We ran harmonic transition-state theory on r²SCAN+rVV10//rev-vdW-DF2 on the reaction CH3C(CH2)O* → CH2C(CH2)O* + H* on Ru(10-15) (remark: the same calculation in rev-vdW-DF2 missed its lab check on barriers) and found that its log10 of the forward rate constant in s⁻¹ at 200 °C is 9.3, its log10 of the forward rate constant in s⁻¹ at 300 °C is 9.8, its log10 of the forward rate constant in s⁻¹ at 400 °C is 10.1 and its log10 of the reverse reaction rate per site in s⁻¹ at unit coverages and 300 °C is 5.9. When CH₃NH₂* → CH₃* + NH₂* on Mo(110) is calculated with harmonic transition-state theory on optB88-vdW//rev-vdW-DF2 (remark: the same calculation in rev-vdW-DF2 missed its lab check on barriers; a lower path, on which other bonds change too, may exist; probably too high; only an estimate, as no saddle converged), the log10 of the forward rate constant in s⁻¹ at 200 °C is -1.8, the log10 of the forward rate constant in s⁻¹ at 300 °C is 0.6, the log10 of the forward rate constant in s⁻¹ at 400 °C is 2.4, the log10 of the reverse reaction rate per site in s⁻¹ at unit coverages and 300 °C is -10.0 and the common logarithm of the reaction probability per molecule striking the surface from the gas at 300 °C is -4.9. When formation of cyclo[CCH(O)CH₂CH₂CCHCHCH]* and H* from cyclo[CCH(O)CH₂CH₂CCHCH₂CH]* on the Rh(111) facet is calculated with harmonic transition-state theory on rev-vdW-DF2 (remark: this method missed its lab check on barriers), the log10 of the forward rate constant in s⁻¹ at 200 °C is 8.3, the log10 of the forward rate constant in s⁻¹ at 300 °C is 9.1, the log10 of the forward rate constant in s⁻¹ at 400 °C is 9.7 and the log10 of the reverse reaction rate per site in s⁻¹ at unit coverages and 300 °C is 2.2. We ran harmonic transition-state theory on rev-vdW-DF2 on the reaction NH* + O* → OH* + N* on Mo/N-terminated β-Mo2N(001) (remark: this method missed its lab check on barriers; the barrier may be too low, as DFT didn't follow the whole path; a much lower path may exist) and found that its log10 of the forward rate constant in s⁻¹ at 200 °C, per site at unit coverages is -0.3, its log10 of the forward rate constant in s⁻¹ at 300 °C, per site at unit coverages is 1.9, its log10 of the forward rate constant in s⁻¹ at 400 °C, per site at unit coverages is 3.5 and its log10 of the reverse reaction rate per site in s⁻¹ at unit coverages and 300 °C is 4.3. We ran harmonic transition-state theory on r²SCAN+rVV10//rev-vdW-DF2 on SiH₂F_ad → SiHF_ad + H_ad on δ-Ni₂Si (100) (Ni-terminated, axes b < a < c) (remark: the same calculation in rev-vdW-DF2 missed its lab check on barriers) and found that its log10 of the forward rate constant in s⁻¹ at 200 °C is 9.6, its log10 of the forward rate constant in s⁻¹ at 300 °C is 10.4, its log10 of the forward rate constant in s⁻¹ at 400 °C is 11.0 and its log10 of the reverse reaction rate per site in s⁻¹ at unit coverages and 300 °C is 13.1. We ran harmonic transition-state theory on RPBE//rev-vdW-DF2 on the reaction MoH(Cp)* → MoH* + (Cp)* on Si-terminated hexagonal MoSi2(10-11) (remark: the saddle has no imaginary mode on a rigid slab) and found that its log10 of the forward rate constant in s⁻¹ at 200 °C is -15.1, its log10 of the forward rate constant in s⁻¹ at 300 °C is -10.2, its log10 of the forward rate constant in s⁻¹ at 400 °C is -6.7 and its log10 of the reverse reaction rate per site in s⁻¹ at unit coverages and 300 °C is 9.3. We ran harmonic transition-state theory on optB88-vdW//rev-vdW-DF2 on Ta(HF)(NH)F₂* → Ta(NH)F₂* + HF* on the N-terminated ε-TaN(101̄1) surface (remark: the same calculation in rev-vdW-DF2 missed its lab check on barriers; freeing the products takes more than this barrier; a reactant or product has no intact minimum) and found that its log10 of the forward rate constant in s⁻¹ at 200 °C is 10.4, its log10 of the forward rate constant in s⁻¹ at 300 °C is 10.7 and its log10 of the forward rate constant in s⁻¹ at 400 °C is 11.0. When the reaction Ir(MeCp)(chd)* → Ir(cyclo[C(CH2)CHCHCHCH])(chd)* + H* on Ir(211) (chd: 1,3-cyclohexadiene) is calculated with harmonic transition-state theory on rev-vdW-DF2 (remark: this method missed its lab check on barriers), the log10 of the forward rate constant in s⁻¹ at 200 °C is -0.3, the log10 of the forward rate constant in s⁻¹ at 300 °C is 2.1, the log10 of the forward rate constant in s⁻¹ at 400 °C is 3.7 and the common logarithm of the reaction probability per molecule striking the surface from the gas at 300 °C is 0.0. We ran harmonic transition-state theory on optB88-vdW//rev-vdW-DF2 on the surface reaction ScCp2Cl(ads) + AlH₃(ads) → ScCp2(ads) + AlH₃Cl(ads) on Al/Sc-terminated Al₃Sc(111) (remark: the same calculation in rev-vdW-DF2 missed its lab check on barriers; a lower path, on which other bonds change too, may exist; only an estimate, as no saddle converged) and found that its log10 of the forward rate constant in s⁻¹ at 200 °C, per site at unit coverages is 4.9, its log10 of the forward rate constant in s⁻¹ at 300 °C, per site at unit coverages is 6.2, its log10 of the forward rate constant in s⁻¹ at 400 °C, per site at unit coverages is 7.1 and its log10 of the reverse reaction rate per site in s⁻¹ at unit coverages and 300 °C is 10.1. When the reaction vtms* → Si(CH3)3* + CH2CH* on Cu(111) (vtms: vinyltrimethylsilane, SiC5H12) is calculated with harmonic transition-state theory on r²SCAN+rVV10//rev-vdW-DF2 (remark: the same calculation in rev-vdW-DF2 missed its lab check on barriers), the log10 of the forward rate constant in s⁻¹ at 200 °C is 3.5, the log10 of the forward rate constant in s⁻¹ at 300 °C is 5.0, the log10 of the forward rate constant in s⁻¹ at 400 °C is 6.0, the log10 of the reverse reaction rate per site in s⁻¹ at unit coverages and 300 °C is 6.9 and the common logarithm of the reaction probability per molecule striking the surface from the gas at 300 °C is -4.8. We ran harmonic transition-state theory on RPBE//rev-vdW-DF2 on the reaction TaF5* + SiH3* → TaF4* + SiH3F* on Si-terminated TaSi2(10-12) (remark: the saddle is only one stage's, and another may be higher; DFT didn't follow the whole path) and found that its log10 of the forward rate constant in s⁻¹ at 200 °C, per site at unit coverages is 3.1, its log10 of the forward rate constant in s⁻¹ at 300 °C, per site at unit coverages is 4.6, its log10 of the forward rate constant in s⁻¹ at 400 °C, per site at unit coverages is 5.7 and its log10 of the reverse reaction rate per site in s⁻¹ at unit coverages and 300 °C is 3.4. We ran harmonic transition-state theory on rev-vdW-DF2 on the dissociation of adsorbed AlFI into adsorbed AlF and I on the Al/Co-terminated CoAl(110) surface (remark: this method missed its lab check on barriers; a bond is so stretched that an adsorbate may be little more than its pieces) and found that its log10 of the forward rate constant in s⁻¹ at 200 °C is 10.7, its log10 of the forward rate constant in s⁻¹ at 300 °C is 11.0 and its log10 of the forward rate constant in s⁻¹ at 400 °C is 11.3.